Calculated properties

formula & space group & system & theory & remark & result \\
\hline
ordered inverse spinel zinc orthostannate & P4$_{1}$22 & $\mathrm{Pt_{Zn}}$ defect, at the 4a Wyckoff position with 6 O nearest neighbours, average distance 2.13 Å & r²SCAN & this charge state isn't settled & distance between Pt and its nearest neighbor O in the +2 charge state 2.03 Å; platinum displacement from the lattice site in the +2 charge state 0.12 Å; distance between Pt and its nearest neighbor O in the +1 charge state 2.05 Å; platinum displacement from the lattice site in the +1 charge state 0.12 Å \\
bare W(110) & - & F atom (bonded to 2 W of the surface; one of 2 alike) of reacted CF3 (split into CF (on W) and 2 × F (on W)), coverage 0.88 per nm² & PBEsol ΔSCF on r2SCAN+rVV10 geometries & its lab check passed, but had no case like this; other products may be lower & F 1s binding energy (referenced to the Fermi level, calibrated to one measured line) 684.56 eV \\
the reaction SiH2I2* → SiHI2* + H* on Si-terminated MnP-type RhSi(011) (axes b < a < c) precovered with 12.6 Si per nm² & - & 1.58 nm² cell & RPBE//rev-vdW-DF2 & not checked against measurements; the search may have missed a lower arrangement of the layer & reaction energy with each species adsorbed separately -0.81 eV \\
F- and NH-terminated amorphous Si$_{3}$N$_{4}$ (4.3 and 4.3 per nm², respectively) & - & N atom (bonded to H and 2 C, and to Si of the surface; donating an H bond to N) of intact adsorbed HNMe2, adsorbed at an areal density of 0.86/nm² & PBEsol ΔSCF on r2SCAN+rVV10 geometries & its lab check passed, but had no case like this; one small patch, and a learned potential made the glass; the surface is metastable, as it has a lower form & N 1s binding energy (referenced to the vacuum level of the adsorbate-free surface, calibrated to one measured line) 405.70 eV; N 1s CLS relative to the substrate component 2.76 eV \\
diffusion of the interstitial C along the coincidence interface of Si-terminated CoSi2(111) with Si-terminated 3C-SiC(111) & - & near-coincidence 9:13 cell, rotated through 13.9°, SiC layer under 1.5% and 1.5% in-plane strain & r²SCAN & this method missed its lab check; an idealized interface; the defect's lowest form includes an antisite, and might come apart; some host atoms leave their sites in the lowest form & minimum migration barrier over directions, relative to the bulk value 1.58 eV; migration barrier in the easiest direction minus the bulk's, plus the segregation energy -0.42 eV \\
TiN(001)/amorphous SiO$_{2}$/TiN(001) with an excess of 1.7 O atoms nm⁻² & - & O vacancy (1.9 Å into the amorphous SiO2 from the electrode's outer plane; nearest its centre are Si at 1.2 Å, Ti at 1.9 Å and O at 2.4 Å) in a stack & PBEsol on r2SCAN geometries & atoms' shifts narrowly missed their lab check; one small model of the interface & initial-state contribution to the defect-induced Si 2p binding-energy shift of an atom 1.2 Å from the defect's center -0.52 eV; initial-state contribution to the defect-induced Ti 2p binding-energy shift of an atom 1.9 Å from the defect's center -0.32 eV; initial-state contribution to the defect-induced O 1s binding-energy shift of an atom 2.4 Å from the defect's center -0.40 eV; initial-state contribution to the defect-induced O 1s binding-energy shift of an atom 2.5 Å from the defect's center -0.38 eV; initial-state contribution to the defect-induced O 1s binding-energy shift of an atom 2.7 Å from the defect's center -0.39 eV; change in N 1s binding energy on introducing the defect (initial-state model, 2-atom average at 2.8 Å from the defect centre) 0.08 eV \\
amorphous indium zinc oxide with an atomic In:Zn ratio of 1:2 & - & O atom (bonded to 4 Zn at 1.97 to 1.98 Å), no defects, quench #5 & LAK on r2SCAN geometries & such values missed their lab check; a learned potential made the glass & oxygen-17 quadrupolar coupling C_Q 1.54 MHz \\
initial complex formed between TaBr$_{4}$F and HF in the gas phase before protolytic cleavage to TaBr$_{3}$F$_{2}$ and HBr & - & 2S+1 = 1 & ωB97X-D3(BJ) & - & d(H–Br) for the bond formed by the reaction 2.42 Å; Mayer bond order of the H–Br bond formed in the reaction 0.06 \\
TaSi2 & P6222 & Pd migration by the vacancy mechanism, on Si's site, paired with a vacancy of Si & RPBE on r2SCAN geometries & not checked against measurements & E$_{b}$(solute–vacancy), with E$_{b}$ > 0 for attraction -0.05 eV \\
the aqueous equilibrium [La(H2O)9]³⁺ + SO4²⁻ ⇌ [La(SO4)(H2O)8]⁺ + H2O & - & ligand, in any protonation state: sulfate & r2SCAN-D4/SMD//B3LYP-D4 with 12 explicit outer waters & the same calculation in ωB97M-V/SMD missed its lab check; the method's mean absolute error on like measurements is 2.9 log units & log stability constant (log₁₀ K) at 25 °C 4.9 \\
α-NbO2 & I41/a & interstitial Ag & HSE06 & this charge state isn't settled & distance between Ag and its nearest neighbor O in the +3 charge state 2.14 Å; distance between Ag and its nearest neighbor O in the +1 charge state 2.12 Å; distance between Ag and its nearest neighbor O in the -1 charge state 2.15 Å \\
amorphous indium gallium oxide with an atomic In:Ga ratio of 2:1 & - & Ga atom (bonded to 5 O at 1.86 to 1.99 Å), no defects, quench #4 & LAK on r2SCAN geometries & such values missed their lab check; a learned potential made the glass & ⁷¹Ga QCC (C_Q) 10.1 MHz \\
amorphous HfO$_{2}$ with 6.7 OH groups/nm² & - & O atom (bonded to H and C, and to Hf of the surface) of intact adsorbed tBuOH, adsorbed at an areal density of 0.84/nm² & HSE06 ΔSCF on r2SCAN+rVV10 geometries & not checked against measurements; one small patch, and a learned potential made the glass & core-level O 1s binding-energy shift (relative to O bonded to H and C in gaseous tBuOH) -0.28 eV \\
Pd diffusion along the coincident-site Cu(111)/Si$_{3}$N$_{4}$(0001) heterointerface (β-Si$_{3}$N$_{4}$) & - & near-coincidence 9:1 cell, rotated through 0°, Si$_{3}$N$_{4}$ layer under -0.3% and -0.3% in-plane strain & r²SCAN & this method missed its lab check; an idealized interface; may depend on the cell's width & E$_{m}$^[$\bar{1}$01] (Pd interstitial/interstitialcy) 2.28 eV; E$_{m}$^[1$\bar{2}$1] (Pd interstitial/interstitialcy) 2.28 eV \\
Mo((CH3)3CN)2(N(CH3)2)2 adsorbed on Mo(321) precovered with 5.4 CH3 per nm² & - & A = 1.67 nm² & RPBE//rev-vdW-DF2 & the same calculation in rev-vdW-DF2 missed its lab check on clean surfaces; the layer rearranges into a higher form than its reference, and a lower one may exist; an adsorbed state may be short-lived; the search may have missed a lower arrangement of the layer & E$_{ad}$ (negative = bound) 3.73 eV; change in E$_{ads}$ with respect to the pristine surface (positive = less strongly bound) 4.47 eV \\
Si(OH)F$_{2}$-NHSiH$_{3}$ + HO$_{2}$⁻ (O-O intact) in aqueous solution, Si-N bond cleavage (silicon nitride cluster model) & - & 3 extra explicit H2O, [etchant] = 1 M, associative pathway & DLPNO-CCSD(T)/CBS//B3LYP-D4 plus ωB97M-V/SMD solvation & this method missed its lab check; in ωB97M-V/SMD it lies below a neighboring minimum, so is no barrier from that side & Gibbs free energy of the second transition state (H transfer) relative to the separated reactants at 25 °C 0.4 kJ mol⁻¹; ΔG‡ of TS4 (Si–N bond scission) measured from the separated reactants at 25 °C 5.6 kJ mol⁻¹ \\
clean Pt(111) & - & surface Pt atom (bonded to 9 Pt, and to N of the adsorbate; 0.2 Å above the adsorbate-free surface's top heavy atom) beside intact adsorbed SiMe3(NMe2), adsorbed at an areal density of 0.94/nm² & RPBE ΔSCF on r2SCAN+rVV10 geometries & its lab check passed, but had no case like this & Pt 4f7/2 binding energy (referenced to the Fermi level, calibrated to one measured line) 71.04 eV; Pt 4f7/2 CLS relative to the substrate component -0.02 eV \\
model 2 of the amorphous SiO$_{2}$/amorphous InGaZnO$_{4}$ heterostructure & - & In atom (bonded to 5 O at 2.04 to 2.44 Å and 1 F at 2.30 Å; bonded to the added F; 1.3 Å into the amorphous InGaZnO4 from the interface) at an O vacancy with added F (charge +1; 0.5 Å into the amorphous SiO2 from the interface) in a stack & PBEsol ΔSCF on HSE06 geometries & atoms' shifts narrowly missed their lab check; one small model of the interface; includes a wider rearrangement of the stack & In 3d binding energy shift relative to the average inside the defect-free amorphous InGaZnO$_{4}$ 0.83 eV; initial-state contribution to the In 3d core-level shift relative to the mean line position inside defect-free amorphous InGaZnO$_{4}$ 0.65 eV; screening contribution to the In 3d binding-energy shift with respect to the average inside the a-InGaZnO$_{4}$ without the defect 0.18 eV \\
step Ru(acac)2(CO)$_{2}$* → Ru(CH$_{3}$C(O)CHC(CH$_{2}$)O)(acac)(CO)$_{2}$* + H* on the (10$\bar{1}$5) face of ruthenium precovered by 10.6 B atoms per nm² & - & 1.69 nm² cell, acac: acetylacetonate & rev-vdW-DF2 & this method missed its lab check on clean surfaces' barriers; the search may have missed a lower arrangement of the layer & E$_{a}$,app (from the gas-phase reactant) -2.44 eV \\
amorphous In-Ga-Zn oxide (In:Ga:Zn = 3:1:2) & - & nearest metal to an H on metal at an O vacancy holding two H (charge +2) & LAK ΔSCF on r2SCAN geometries & not checked against measurements; a learned potential made the glass; without the cell's charged background, about 0.2 eV higher per unit of positive charge; some sites include a lasting rearrangement of the glass & mean In 3d core-level binding-energy shift over 4 In sites (relative to the In mean in the defect-free film) 0.25 eV; lower end of the range of In 3d binding-energy shifts ΔE$_{b}$ at 4 In sites (zero at the In mean of the film without defects) -0.10 eV; highest indium 3d binding-energy shift among the 4 sites occupied by indium, with that element's mean in the defect-free film taken as zero 0.53 eV \\
bixbyite In2O3 & Ia-3 & Al on In's site next to Si on In's site, charge +1, C1 symmetry, local vibrational mode: the 5th highest of 8 found about its light atoms, mostly of atoms other than the defect's Si and Al & r²SCAN & its lab check passed, but had no case like this; the structure may be metastable in r2SCAN; the defect has a further local mode, which wasn't calculated & harmonic wavenumber ν̃ 688 cm-1; harmonic frequency with the defect's ²⁸Si replaced by ³⁰Si 687 cm-1; harmonic frequency ω with an O atom 1.84 Å away from the defect's Al labeled as ¹⁸O instead of ¹⁶O 667 cm-1 \\
the transition state of the gas-phase abstraction Ti(CH3CH(CH3)O)4 + H → Ti(CH3CH(CH2)O)(CH3CH(CH3)O)3 + H2 & - & doublet path & ωB97X-D3(BJ) & - & interatomic distance R(C-H) of the cleaving bond 1.40 Å; C-H Mayer bond order (breaking bond) 0.42; forming H-H bond distance 0.92 Å; Mayer bond order (MBO) of the H–H bond being formed 0.55 \\
cubic scandium oxide & Ia$\bar{3}$ & $\mathrm{Zr_{Sc}}$ defect, at the Sc site with 6 O neighbors (average distance 2.12 Å), spin moment 0 μB in the +1 charge state and 1 μB in the 0 charge state & HSE06 & one charge is never the lowest (negative U); from an extrapolated curve; such barriers missed their lab check, and real ones can be far lower & classical barrier for electron capture at charge state +1 (configuration-coordinate diagram) 0.12 eV; electron capture barrier from Marcus theory (initial charge state +1) 0.13 eV \\
amorphous indium gallium zinc oxide with an atomic ratio of In:Ga:Zn = 10:1:1 & - & O atom (bonded to 3 In; 3.52 Å from the defect) at interstitial H (charge -1; as H on metal; nearest metals In at 1.8 Å, In at 2.6 Å, In at 2.9 Å, In at 3.0 Å and In at 3.1 Å) & r²SCAN & not checked against measurements; a learned potential made the glass; the structure isn't a minimum in HSE06; usually not the lowest form at this charge; without the cell's charged background, about 0.2 eV higher per unit of positive charge; with the core hole its sign may differ & O 1s binding energy shift in the initial-state approximation, relative to the O mean in the pristine film -0.20 eV; initial-state oxygen 1s core-electron binding energy minus that of the same atom without the defect 0.13 eV \\